{"compound": "reaction of HF and H3O⁺ in water with Si(SiH3)F2-H that breaks its Si-H bond (a cluster representing silicon)", "system": "3 more waters included explicitly, 1 mol dm⁻³ etchant with its components already associated, proceeds associatively", "method": "DLPNO-CCSD(T)/CBS//B3LYP-D4 plus ωB97M-V/SMD solvation", "remark": "this method missed its lab check; in ωB97M-V/SMD it lies below a neighboring minimum, so is no barrier from that side", "G(TS1) − G(separated reactants) for Si–F bond formation with H transfer at 25 °C [kJ/mol]": 43.2}
{"compound": "the reaction SiH3CH3* → CH3* + SiH3* on Si-terminated NiSi2(111) precovered with 9.5 Cl per nm²", "system": "1.15 nm² cell", "method": "RPBE//rev-vdW-DF2", "remark": "the surface itself rearranges; the layer rearranges into a higher form than its reference, and a lower one may exist; the barrier may be too high, as the path starts above the reactants' lowest state", "activation energy of the reverse reaction from the separately adsorbed products [eV]": 1.77}
{"compound": "interstitial H in amorphous In-Sb oxide (In:Sb = 5:1)", "system": "mean over sites", "method": "HSE06", "remark": "a learned potential made the glass; not checked against measurements; some of its traps are shallow in r2SCAN, and may ionise in a larger cell", "E_rel of OH next to two trapped electrons (charge -1, hydride taken as zero) [eV]": -1.14}
{"compound": "amorphous InZnO_x (In/Zn = 1/2)", "system": "O atom (bonded to 2 In and 2 Zn; 3.58 Å from the defect) at interstitial H (charge -1; as H on metal; nearest metals Zn at 1.6 Å, In at 1.8 Å, Zn at 2.4 Å, Zn at 2.9 Å and Zn at 3.1 Å)", "method": "LAK on r²SCAN geometries", "remark": "such values missed their lab check; a learned potential made the glass; usually not the lowest form at this charge", "¹⁷O quadrupole coupling constant (C_Q) [MHz]": -3.09}
{"compound": "the gas-phase protolysis Ga(CH3O)(CH3)2 + CH3OH → Ga(CH3O)2(CH3) + CH4", "method": "ωB97X-D3(BJ)", "ΔS of reaction at 1 bar and 298 K [J/(mol K)]": -26.5, "reaction zero-point energy change ΔE_ZPE [kJ/mol]": -1.0}
{"compound": "cyclo-CCCH2CH2CCCHCH adsorbed on Ir(100)", "method": "rev-vdW-DF2", "sum of net atomic Bader charges over the adsorbate [e]": -0.63, "adsorbate-induced work function change, one adsorbate per 1.19 nm² [eV]": -0.99, "upper end of the adsorbate's harmonic vibrational spectrum [1/cm]": 3064}
{"compound": "W2C", "space_group": "P-31m", "system": "Rh on W's site, rich limits set by the pure elements or spontaneous vacancies, ignoring other compounds", "method": "optB86b-vdW on r²SCAN geometries", "remark": "not checked against measurements", "dissolution energy of Rh from bulk Rh (W-rich) [eV]": 0.66, "dissolution energy of Rh from bulk Rh (C-rich) [eV]": 0.58}
{"compound": "aqueous cleavage of the Hf-O bond of HfF3-OSi(OH)3 (a cluster model of a silicate of Hf) by water", "system": "hydrolytic cleavage in neat water with 3 additional explicit waters", "method": "ωB97M-V/SMD//B3LYP-D4", "remark": "this method missed its lab check; includes the metal's uptake of water; the metal may hold too few waters; forms with a further bridge, which can be much lower, were left out", "free energy barrier to Hf–O bond breaking measured from the isolated reactants at 25 °C [kJ/mol]": -33.1}
{"compound": "amorphous GaZnO_x (Ga/Zn = 1/2)", "system": "13 O atoms (those within 4 Å of the defect) at an O vacancy (charge +2; the missing O was bonded to 1 Ga and 3 Zn; nearest metals Zn at 2.3 Å, Zn at 2.8 Å, Zn at 3.3 Å, Zn at 3.3 Å and Zn at 3.6 Å)", "method": "r2SCAN", "remark": "not checked against measurements; a learned potential made the glass; includes a lasting rearrangement of the glass; without the cell's charged background, about 0.2 eV higher per unit of positive charge", "mean O 1s ΔBE (initial state, same atoms, defective minus defect-free) [eV]": 0.10}
{"compound": "TiN(111), with a full layer of F in the places of the next N", "system": "recoil ejection of N from the surface, N atom 2.45 Å below the topmost atom, with 6 N-Ti bonds to the surface, recoil along the outward surface normal, 0.93 nm² cell, 0 K", "method": "r²SCAN molecular dynamics", "remark": "not checked against measurements; it probably has to squeeze past another atom", "recoil energy threshold [eV]": 17.1, "ratio of threshold recoil energy to frozen-atom removal energy": 2.04}
{"compound": "amorphous In-Ga-Zn oxide (In:Ga:Zn = 2:1:2)", "system": "O atom (neighbours Zn at 2.00 Å (which has 4 O), Zn at 2.08 Å (6 O), In at 2.11 Å (5 O), In at 2.16 Å (5 O); 2.46 Å from the defect) at an O vacancy (charge +2; the missing O was bonded to 2 In and 1 Zn; nearest metals In at 2.3 Å, Zn at 2.6 Å, Zn at 2.8 Å, In at 2.9 Å and Zn at 3.2 Å)", "method": "LAK with a full core hole on r²SCAN geometries", "remark": "such values missed their lab check; a learned potential made the glass", "oxygen K-edge absorption threshold shift ΔE relative to the same atom in the absence of the defect [eV]": -0.61, "O K-edge absorption centroid shift relative to the same atom without the defect [eV]": -0.44}
{"compound": "the aqueous reaction HCl + Ti(OH)3(NHTiF3) → TiF3Cl + Ti(OH)3(NH2)", "system": "undissociated molecules at 1 mol/L in pure water, no explicit solvent", "method": "r²SCAN-D4/SMD//B3LYP-D4", "remark": "checked against only a few measurements", "free-energy change ΔG from reactants to products at 25 °C [kJ/mol]": -88.6}